Computed values

* adsorbate-free Ru(0001), C atom (bonded to 2 H and C, and to 2 Ru of the surface) of intact adsorbed (2,4-dimethylpentadienyl)(ethylcyclopentadienyl)ruthenium, surface coverage 0.99 nm⁻²: PBEsol ΔSCF on r2SCAN+rVV10 geometries (remark: its lab check passed, but had no case like this; partly dissociated, with a bond stretched by over 18%) BE(C 1s) relative to the Fermi edge with single-line experimental calibration 284.45 eV
* gaseous trimethoxyborane (B(OMe)3), C atom (bonded to 3 H and O; one of 3 alike), isolated molecule: r2SCAN ΔSCF on r2SCAN+rVV10 geometries C 1s XPS binding energy on the vacuum scale with single-line experimental calibration 292.21 eV, C 1s binding energy shift relative to C bonded to 4 H in gas-phase CH$_{4}$ 1.37 eV, C 1s XPS shift due to initial-state effects, relative to C with 4 bonded H neighbors in CH$_{4}$ vapor 1.71 eV, C 1s core-level shift minus its initial-state part, relative to C bonded to 4 H in gas-phase CH$_{4}$ -0.34 eV